PET-OMAD-S (machine-learned potential) gives the (110) surface of chalcopyrite ZnSnP2 in I-42d (4.0 Å film) a surface formation energy of 0.7 J/m². DFT (r2SCAN) gives the (11-20) face of titanium monoaluminide (TiAl) in P-6m2 (5.7-Å-thick slab) (remark: doubtful: it includes the strain energy of another functional's geometry) a surface formation energy of 1.6 J/m². DFT-PBE predicts that the (001) face of rutile magnesium difluoride (10.8-Å-thick slab) has a surface formation energy of 1.0 J/m². rVV10 predicts that the (100) surface of LaCuOSe in P4/nmm (8.1 Å film) (remark: doubtful: it includes the strain energy of another functional's geometry) has a surface formation energy of 0.9 J/m². DFT (LDA) predicts that the (100) face of t-zirconium(IV) oxide (10.8-Å-thick slab) (remark: doubtful: it includes the strain energy of another functional's geometry) has a surface formation energy of 1.8 J/m². As measured, ZrO2 (tetragonal, P42/nmc) has a mean surface energy of 0.9 J/m² (nanostructure, surface enthalpy, nanocrystalline samples, area from XRD crystallite size, oxide melt solution calorimetry). LAK predicts that the (010) face of Ga2AlAs2Sb in Imm2 (10.3-Å-thick slab) (remark: doubtful: it includes the strain energy of another functional's geometry) has a surface formation energy of 0.7 J/m². DFT-PBEsol predicts that the (110) face of Ir-Pt-Co-Al compound IrPtCoAl3 in P4mm (8.1-Å-thick slab) has a surface formation energy of 2.1 J/m². DFT-PBEsol predicts that the (010) face of marcasite-type osmium diphosphide in Pnnm (8.8-Å-thick slab) has a surface formation energy of 2.2 J/m².